We ran PBEsol on HSE06 geometries on the point defect Moᵢ in 4H-silicon carbide (4H polytype, charge +2, spin 1, about Cs symmetry, nucleus: C with 4 Si at 1.86 to 2.07 Å and 1 Mo at 2.13 Å, 2.13 Å from the atom with the most spin) (remark: the ground state is unsure) and found that its isotropic HFCC for ¹³C is 1.28 MHz, its dipolar ¹³C hyperfine coupling constant T (A∥ = a_iso + 2T) is -3.85 MHz and its integrated spin magnetization in the atom's Voronoi volume is 0.186 electrons.
We ran r²SCAN on a Ga atom (with a share of the trapped electrons; neighbours O at 1.91, 1.93 and 1.94 Å; nearest metal Zn at 2.54 Å; 1.44 Å from the defect) at an O vacancy with one H 2.1 Å away (charge -1; as H on metal; the missing O was bonded to 1 Ga and 2 Zn; the metals nearest to the vacant site are Ga at 1.4 Å, Zn at 1.7 Å, Zn at 1.7 Å, Zn at 2.9 Å and Ga at 3.2 Å) in amorphous Ga-Zn oxide (Ga:Zn = 1:5) (remark: a learned potential made the glass; metals trap two of the electrons, and in HSE06 such forms are almost never as stable as charge +1) and found that its s-electron gain inside the atomic sphere vs. the same atom with no defect is 0.10.
We ran RPBE-D3(0) on r2SCAN+rVV10 geometries on one O atom on free-standing graphene with a divacancy whose 4 rim atoms each carry one H (remark: r2SCAN+rVV10 missed the one such barrier measured; partly strain, at r2SCAN+rVV10's lattice constant) and found that its transition-state energy for permeation relative to the free atom is -1.66 eV, its relative energy at the transition state for passing through the sheet (reference ½ O₂) is 1.22 eV and its penetration TS energy referenced to an adatom on the defect-free sheet is 0.16 eV.
When gaseous NiO2 (name: nickel dioxide) is calculated with B2GP-PLYP-D3(BJ)//ωB97X-D3(BJ) (remark: this method's mean absolute error is over its lab check's limit; a ground state's spin is unsure), the adiabatic electron affinity (AEA) is 4.02 eV.
We ran optB88-vdW//rev-vdW-DF2 on the surface reaction CHCHCHCHCH_ads → CHCHCCHCH_ads + H_ads on CoSi₂(110), Co/Si termination (remark: the same calculation in rev-vdW-DF2 missed its lab check) and found that its activation energy (Ea) relative to the adsorbed reactant state is 0.61 eV.
We ran DD-r2SCAN on a nearest-neighbor Be_Al–Zn_Al pair in AlN (aluminum nitride) (most stable configuration of each charge state) (remark: the spin is unsure; not checked against measurements) and found that its lowest eigenvalue of the elastic dipole tensor in charge state 0 (positive for lattice expansion) is 2.6 eV, its P2 (q = 0), elastic dipole tensor eigenvalue with P1 ≤ P2 ≤ P3 (positive for expansion) is 3.6 eV and its P1 in the 0 charge state (elastic dipole principal values ordered P1 ≥ P2 ≥ P3, positive for dilatation of the crystal) is 4.0 eV.
When a free-standing 1.16 nm thick (110) film of Ta2Si in I4/mcm (11 atomic layers, both faces Ta-terminated and cut 0.75 Å above the next Si layer) is calculated with r²SCAN (remark: not checked against measurements), the E − E_bulk per atom (0 K, μ of excess atoms set to that of diamond-cubic Si) is 0.359 eV per atom and the E_excess/A_nominal at 0 K (surplus atoms vs. diamond Si) is 2.09 J/m².
We ran r²SCAN on the point defect Pd_Sn in tetragonal rutile stannic oxide (overall spin moment 0 μB when the defect charge is 0, 1 μB when it is -1) (remark: one charge would lose its carrier to a band; from an extrapolated curve; such values missed their lab check) and found that its E(q = -1, Req of q = 0) − E(q = -1, Req of q = -1) is 0.89 eV and its SHR in charge state -1, from the geometry of charge state 0 is 17.